First-principles data

| Crystal | Functional | Remark | Barrier height ΦBp [eV] |
|---|---|---|---|
| Zr3Au–a-HfO2 interface | r2SCAN with HSE06 band edges | a learned potential made the glass; doubtful | 4.379 |